Calculated properties

Compound  Space group  Functional  Result
IrRu3  No. 194  PET-OMAD-S (machine-learned potential)  elastic constant C44 168.8 GPa; highest zone-centre vibration of the computed cell 247.5 cm⁻¹; energy of mixing from Ru and Ir in the P63/mmc structure -55.66 meV/atom; Poisson's ratio (Hill average) 0.256; longitudinal speed of sound in a polycrystal 6.265 km/s; transverse speed of sound in a polycrystal 3.586 km/s
Pb4CdSTe4  No. 160  PET-OMat-S (machine-learned potential)  elastic constant C44 10.78 GPa; Poisson's ratio (Hill average) 0.409; longitudinal speed of sound in a polycrystal 2.500 km/s; transverse speed of sound in a polycrystal 0.980 km/s; elastic Debye temperature 103.8 K
NaGaS2  No. 164  PET-MAD-S 1.6 (machine-learned potential)  elastic constant C44 22.76 GPa; Poisson's ratio (Hill average) 0.298; longitudinal speed of sound in a polycrystal 5.224 km/s; transverse speed of sound in a polycrystal 2.803 km/s; elastic Debye temperature 351.3 K
BaCu2GaS4  I-42m  PET-OMAD-S (machine-learned potential)  elastic constant C44 22.23 GPa; Poisson's ratio (Hill average) 0.333; longitudinal speed of sound in a polycrystal 4.542 km/s; transverse speed of sound in a polycrystal 2.273 km/s; elastic Debye temperature 277.6 K
PtPdAgSb  No. 216  HSE06  elastic constant C44 38.14 GPa; Poisson's ratio (Hill average) 0.446
ordered Ga0.2Al0.8P  No. 82  PET-OMAD-S+D3(BJ) (machine-learned potential)  elastic constant C44 56.82 GPa; Poisson's ratio (Hill average) 0.288; Vickers hardness (empirical estimate) 6.499 GPa; longitudinal speed of sound in a polycrystal 7.210 km/s; transverse speed of sound in a polycrystal 3.937 km/s; elastic Debye temperature 482.5 K
MgTiGa2  No. 123  PET-OMAD-S (machine-learned potential)  elastic constant C44 61.25 GPa; Poisson's ratio (Hill average) 0.233; longitudinal speed of sound in a polycrystal 5.292 km/s; transverse speed of sound in a polycrystal 3.121 km/s; elastic Debye temperature 409.5 K
Hf2S (dihafnium sulfide)  No. 194  r²SCAN  elastic constant C44 106.5 GPa; Poisson's ratio (Hill average) 0.253; longitudinal speed of sound in a polycrystal 4.782 km/s; transverse speed of sound in a polycrystal 2.749 km/s; elastic Debye temperature 339.2 K